β-Ga2O3 (C2/m) with 8.33% Mo occupancy of the Ga sublattice (N_Mo = 3.2×10²¹ cm⁻³), ordered array of neutral impurities, 6 nearest-neighbor O, pure host's r2SCAN lattice, spin-orbit coupling neglected by r²SCAN (remark: not checked against measurements) => calculated undoped band-gap energy E_g0 2.965 eV
parallel bilayer InSe with AbbA BccB stacking, under -1% biaxial strain, stacking listed bottom to top, anions in uppercase by optB86b-vdW (remark: not checked against measurements) => vacuum-aligned VBM (upper-side vacuum) -5.874 eV, conduction band minimum relative to the top vacuum level -4.688 eV
isolated Se⁰–Re⁰ atom pair, lowest-energy state found, μ > 0 for Re(δ+) polarity by scalar-relativistic r²SCAN => electric dipole moment μ(r = 0.35 Å) 0.32 D, electric dipole moment μ(r = 0.4 Å) -0.86 D, electric dipole moment μ(r = 0.45 Å) -0.86 D, electric dipole moment μ(r = 0.5 Å) -3.59 D, electric dipole moment μ(r = 0.6 Å) -3.85 D, electric dipole moment μ(r = 0.7 Å) -3.31 D
BN/Al3Sc(111) with mixed Al/Sc termination by rev-vdW-DF2 (remark: this method missed its lab check) => formation energy E_f with respect to gaseous BH3, NH3 and H2 -1.17 eV
gas-phase reaction TiI4 + HF → TiFI3 + HI by CCSD(T)//PBE0-D3(BJ) (remark: not checked against measurements) => molar enthalpy of reaction, Δ_rH_m, at 298 K -14.3 kJ/mol
InGaZnO4 (space group P2/m), vacancy of Ga next to interstitial H, Ga and Zn ordered in rows, charge -1, spin 1/2, about C1 symmetry, nucleus: Ga with 5 O at 1.86 to 2.18 Å, 1.89 Å from the atom with the most spin by r²SCAN on HSE06 geometries (remark: this charge is never the stable one; the isotropic part lacks core polarization; in a test radical the isotropic part was over 25% off the all-electron value) => isotropic hyperfine parameter a(⁶⁹Ga) -83.8 MHz, ⁶⁹Ga anisotropic hyperfine parameter b (A∥ = a + 2b) -0.96 MHz
Mo(NH)(OH)* dissociation to Mo(NH)* + OH* on β-Mo2N(001) (Mo/N termination) by harmonic transition-state theory on rev-vdW-DF2 (remark: this method missed its lab check on barriers; the program warned about an electronic state) => log10(k_f/s⁻¹) at 200 °C -2.6, log10(k_f/s⁻¹) at 300 °C 0.2, log10(k_f/s⁻¹) at 400 °C 2.1, log10 of the reverse rate constant in s⁻¹ at 300 °C, per site at unit coverages 11.4
c-silicon, Cr in an interstitial position adjacent to substitutional C (Cr_i–C_Si), charge 0, spin 2, about Cs symmetry, nucleus: C with 3 Si at 1.91 to 1.94 Å and 1 Cr at 2.08 Å, part of the defect, 2.08 Å from the atom with the most spin by DD-PBE0 on HSE06 geometries (remark: rough, as it's sensitive to the k-mesh) => A_iso(¹³C) -7.71 MHz, dipolar ¹³C hyperfine coupling constant T (A∥ = a_iso + 2T) -1.77 MHz
rearranged fluorinated m-HfO2(-111) with surface F, after 2.3 O/nm² are each replaced by 2 F, removal of one surface atom as HfF4(g), cell area 1.31 nm² by RPBE//r²SCAN+rVV10 (remark: not checked against measurements; a rebuilt layer, which a real surface needn't reach; an upper bound) => E_rem, lowest value among the sites found, any ligands sourced from the surface 1.13 eV
clean (110) facet of Mo, reaction hexyne → C6H9* + H* (by C-H scission; hexyne = 3-hexyne), 1.12 nm² periodic slab, gas held at 10 Pa by transition-state theory on r²SCAN+rVV10 (remark: this method missed its lab check on sticking probabilities; assumes that the H is carried off) => base-10 logarithm of the per-site net rate in s⁻¹ at 150 °C, assuming no competing reactions 4.5, base-10 logarithm of the per-site net rate in s⁻¹ at 250 °C, assuming no competing reactions 4.4, base-10 logarithm of the per-site net rate in s⁻¹ at 350 °C, assuming no competing reactions 4.4, base-10 logarithm of the per-site net rate in s⁻¹ at 450 °C, assuming no competing reactions 4.3
gaseous SiF3O, name: trifluorosiloxy radical by ωB97M-V without VV10//ωB97X-D3(BJ) (remark: not checked against measurements) => isotropic static electronic polarizability 3.81 Å3
gaseous ZrCl3(OAc), name: (acetato)trichlorozirconium by r²SCAN-D4//ωB97X-D3(BJ) (remark: not checked against measurements) => ionization energy without geometry relaxation 10.59 eV, adiabatic ionization potential 10.10 eV, VEA 0.83 eV, adiabatic electron affinity E_ea 1.21 eV, vertical detachment energy of the anion 1.70 eV
β-silicon nitride (space group P63/m, #176), H in an interstitial position adjacent to antisite Si on the N sublattice (H_i–Si_N), charge +1, spin 1/2, on the N site with 3 Si at a mean 1.74 Å, about Cs symmetry, nucleus: Si with 4 N at 1.70 to 1.83 Å, 4.62 Å from the atom with the most spin by PBEsol on HSE06 geometries (remark: this charge is never the stable one; the isotropic part lacks core polarization) => isotropic HFCC of ²⁹Si -22.9 MHz, A_dip(²⁹Si) (A∥ = A_iso + 2A_dip) -1.63 MHz
surface reaction N2H4(ads) + Cl(ads) → NH2NH(ads) + HCl(ads) on Rh(111) bearing 4.0 preadsorbed Cl per nm², A = 1.01 nm² by optB88-vdW//rev-vdW-DF2 (remark: the same calculation in rev-vdW-DF2 missed its lab check on clean surfaces' barriers; an adsorbed state may be short-lived) => E_TS − E(separately adsorbed products) 0.24 eV
titanium nitride (TiN) (space group Fm-3m, #225), migration of the Cl interstitial, stable configuration: substitutional Cl on the N sublattice plus the ejected N atom by r²SCAN+rVV10 + harmonic transition-state theory on rescaled r²SCAN geometries and vibrations (remark: not checked against measurements; the small cell strains the interstitial, raising its energy; the small cell strains the saddle, raising its energy; most of the impurity would be trapped at vacancies, so a measured diffusivity would be lower) => log10 diffusivity (m²/s, T = 100 °C) -45.1, log10 diffusivity (m²/s, T = 400 °C) -28.3, log10 diffusivity (m²/s, T = 800 °C) -20.6, effective activation energy of diffusivity, −k_B d(ln D)/d(1/T), at 400 °C 2.77 eV, log₁₀[D₀/(m² s⁻¹)] at 400 °C -7.6
(Zn, W)-codoped w-GaN with Zn on 25% and W on 8.33% of cation sites, unstressed, disorder represented by a single Ga32Zn12W4N48 quasirandom cell by LDA (remark: not checked against measurements) => a 3.191 angstrom, unit-cell parameter c 5.183 angstrom
SiCl4 on non-crystalline SiO2 with 2.1 O–SiMe3 and 2.1 OH per nm², molecularly adsorbed at 0.69 per nm² by RPA@PBEsol//r²SCAN+rVV10 (remark: not checked against measurements; one small patch, and a learned potential made the glass) => E_ad (negative values indicate attraction to the surface) -0.33 eV
the reaction CH3CH2C(O)CHCCC* + O* → CH3CHC(O)CHCCC* + OH* on Ir(211) by RPBE//rev-vdW-DF2 => E_TS − E_IS, with the reactants adsorbed separately as the initial state 1.90 eV
clean Si(001)-2×1, with its top layer of Ge, reaction N (adatom) + Ge (top layer) → N (top layer) + Ge (adatom) (incorporation of an adatom), simulation cell of area 2.36 nm² by HSE06-D3(BJ)//r²SCAN+rVV10 (remark: not checked against measurements) => incorporation energy (negative if favourable) -1.23 eV
initially clean AlN(10-10) with 4.3 nm⁻² of N replaced, each by 3 Br, cell area 0.93 nm² by RPBE//r²SCAN+rVV10 (remark: a rebuilt layer, which a real surface needn't reach) => ΔE_vac vs. the unmodified surface (referenced to the potential deep in the slab) 2.48 eV
bulk ZrF4 (space group C2/c), etch reaction ZrF4(s) + 3 Hacac(g) → ZrF(acac)3(g) + 3 HF(g) by RPBE//r²SCAN+rVV10 (remark: only r2SCAN+rVV10 has a lab check's verdict) => overall reaction energy per removed atom 1.44 eV
ionizing electron–SbO(OH) collision in the gas phase that yields the SbO cation, a neutral OH fragment and 2 free electrons by B2GP-PLYP-D3(BJ)//ωB97X-D3(BJ) (remark: not checked against measurements) => minimum energy thermochemically required for the reaction at 0 K 11.59 eV
D022 titanium trialuminide, Al3Ti-type structure by GGA-PBEsol (remark: not checked against measurements) => a-axis Drude plasma energy squared 19.2 eV², c-axis Drude plasma energy squared 15.9 eV²
bare Si(100), with buckled dimers (p(2×2)) versus methylated amorphous SiO2 (a model of SiOCH), with 2.8 Si-CH3 and 1.4 OH per nm², initial uptake of methylsilane with no inhibitor, precursor partial pressure 10 Pa by transition-state theory on optB88-vdW//r²SCAN+rVV10 (no better than guessing on published processes) (remark: r2SCAN+rVV10 missed its lab check on sticking probabilities; first steps on ideal surfaces, not a film's selectivity; one patch of a glass that a learned potential made; the limits are for a further step that takes 1 s or no time; the slab may have a lower form; this approach missed its lab check on selectivity; uptake on bare Si may be too low) => lower bound on log10 of the ratio of the uptake rate on bare Si to that on SiOCH at 600 °C 6.4, log10 uptake rate ratio (bare Si/SiOCH, 600 °C, upper bound) 7.5
isolated Hf⁰–Bi⁰ atom pair, lowest-energy state found, with respect to the isolated atoms by scalar-relativistic PBE0 (remark: not checked against measurements) => interatomic potential energy U(r) at r = 1 Å 346.8 eV, interatomic potential energy U(r) at r = 1.1 Å 224.2 eV
polar orthorhombic (Pca21) Hf0.5Zr0.5O2 with Er on 6.25% of the cation sites and compensating vacancies on 1.56% of the O sites, (001) film at +2% biaxial strain, one quasi-random Hf15Zr15Er2O63 cell by r²SCAN+rVV10 (remark: not checked against measurements) => mean strain-clamped static permittivity, electronic plus ionic 25.0, film k value (static, out-of-plane, fixed strain) 26.3, average high-frequency dielectric constant ε_∞ 4.82, static dielectric tensor component ε_11 at fixed strain, with 1 along the long axis a 21.1, static dielectric constant along b at fixed strain 27.8, low-frequency dielectric constant along [001], the polar axis, at constant strain 26.3
bare Cu(111), reaction C2H5* + H2O → C2H6 + OH* at a full inhibitor layer of iodoethane (bound by EtI → C2H5* + I*; 2.7 per nm²), 1.48 nm² cell by optB88-vdW//r²SCAN+rVV10 (remark: r2SCAN+rVV10 missed its lab check on layers' densities and losses) => activation barrier relative to the adsorbed state 0.49 eV, transition-state energy referenced to the reactants at infinite separation 0.44 eV, final-state energy with products adsorbed, relative to reactants at infinite separation -1.25 eV, ΔE_r for non-interacting reactants going to non-interacting products -0.83 eV, product desorption energy 0.41 eV
gas-phase dissociative ionization e⁻ + Hf(OEt)2 → Hf(OEt) + OEt⁺ (rearranged) + 2 e⁻ by PBE0-D3(BJ)//ωB97X-D3(BJ) (remark: not checked against measurements) => minimum energy thermochemically required for the reaction at 0 K 11.37 eV
(Mg, Ta)-codoped w-AlN with Mg on 8.33% and Ta on 4.17% of cation sites, unstressed, disorder represented by a single Al42Mg4Ta2N48 quasirandom cell by r²SCAN+rVV10 (remark: this method missed its lab check) => in-plane optical dielectric constant (perpendicular to c) 4.38, ε_∞ parallel to c 4.60
one Mo atom on free-standing monolayer 1H-MoTe2 with O in place of one Te of the upper face, where it lands from above by r²SCAN+rVV10 => Bader charge on the Mo atom 0.75 e, Hirshfeld magnetic moment of Mo 3.47 Bohr magnetons, total magnetisation 4 Bohr magnetons, nearest-neighbor Mo–O distance 2.02 angstrom, nearest-neighbor Mo-Mo distance 2.75 angstrom, nearest-neighbor Mo–Te distance 2.78 angstrom
unsupported ultrathin film of rutile-phase TiO2 (P42/mnm) consisting of 6 cation planes parallel to (100), double-sided adsorption, 1 NH3 per side per (2×2) cell of 54 Å² by r²SCAN+rVV10 (remark: not checked against measurements) => layer-resolved ECoN averaged over both slab faces, cation layer 1 from the surface 4.7, layer-resolved ECoN averaged over both slab faces, cation layer 2 from the surface 5.7, layer-resolved ECoN averaged over both slab faces, cation layer 3 from the surface 5.8
amorphous Al2O3 film surface with an areal OH density of 7.2/nm², reaction O-H* + AlMe2(OiPr) → O-AlMe(OiPr)* + CH4 (AlMe2(OiPr) = isopropoxodimethylaluminium) at a full inhibitor layer of acetylacetone (enol) (bound by Hacac + OH* → C5H7O2* + H2O; 3.6 per nm²), supercell area of 1.11 nm² by r²SCAN+rVV10 (remark: one patch of a glass that a learned potential made; the slab has a lower form) => net Bader charge of the reacting O atom at the TS -1.64 e, net Bader charge of the reacting H atom at the TS 0.14 e, net Bader charge of the reacting Al atom at the TS 2.49 e, net Bader charge of the reacting C atom at the TS -0.38 e